With DFT-PBEsol, we obtain for a sheet of SnS2 an electron band mass of 0.37 mₑ.

With PET-OMAD-S (machine-learned potential), we obtain for ordered Al0.5Ga0.5As0.5P0.5 (Pmm2) (ε_biax = -1.2% in the (010) plane) an atomic volume of 21.1 Å3/atom.

Calculations on GaAl2Sb3 (P3m1) with DFT-PBEsol yield an atomic volume of 28.9 Å3/atom.

With DFT-r2SCAN, we obtain for Na3V6N11 (P4bm) (at 4 GPa) a calculated bandgap energy of 1.05 eV.

Calculations on Ti2GaSeS2 (C2) (uniaxial strain ∥ [010]: -1.2%) with DFT-PBEsol yield a cell length a of 7.509 angstrom, a b-axis length of 5.861 angstrom, a c of 4.658 angstrom, a theoretical density of 5.289 g/cm3, an average nearest-neighbor distance of 2.470 angstrom and a distance from gallium to the closest atom in its first coordination shell of 2.466 angstrom.

With DFT-PBEsol, we obtain for AgGa (R-3m) a DOS near EF (about ±0.2 eV) of 0.340 states/eV per atom, a ħω_p (directional average) of 9.254 eV, an in-plane Drude plasma frequency of 9.840 eV, an unscreened plasma frequency along c of 7.952 eV, a direction-averaged ρλ of 7.277 10⁻¹⁶ Ω m² and a ρ0λ within the basal plane of 6.370 10⁻¹⁶ Ω m².

Calculations on a sheet of GeS (on the lattice of GeSe) with HSE06@PBE yield a calculated bandgap energy of 2.15 eV.

Calculations on ordered Ge0.5Si0.5N (R3m) (ε_biax = +2% in the (0001) plane) with r²SCAN+D3(BJ) yield a calculated bandgap energy of 2.03 eV.

With AM05, we obtain for BiFeO3 (R3c) (spins ferromagnetic) a total magnetic moment per atom of 0.65 μ_B/atom. In experiments on BiFeO3 (perovskite), the saturation moment per atom is 0.01 μB (in a saturating field, 5 K, weak ferromagnetism of canted antiferromagnet, epitaxial film, SQUID magnetometry).

With vdW-DF-C09, we obtain for SnSiO4 (C2) a calculated bandgap energy of 2.95 eV.

With DFT-PBE, we obtain for ordered Ge0.25Si0.75O2 (P-4) (ε_biax = +1.6% in the (001) plane) (remark: doubtful) a hole effective mass mh* harmonically averaged over directions of 4.593 mₑ.

Calculations on Ag3In3AuSb (Pmm2) with PBE+SOC yield a calculated bandgap energy of 0.00 eV.

Calculations on ordered BaHf0.5Zr0.5O3 (P4/mmm) with HSE06@PBE yield a calculated direct gap Eg,dir of 5.390 eV.

With PBE+U, we obtain for PrCo7O12 (Immm) (remark: 4f levels left out) a calculated k-mesh bandgap (can be wider than the actual bandgap, values under 0.1 eV given as 0) of 0.77 eV.

Calculations on ordered GaTe0.25Se0.25S0.5 (P3m1) with PBE+D3(BJ) (remark: without LO-TO splitting) yield a highest optical phonon frequency at Γ of 325 cm⁻¹.

With DFT-r2SCAN, we obtain for orthorhombic BaPbO3 (uniaxial strain ∥ [100]: +0.5%) a calculated bandgap energy of 0.31 eV.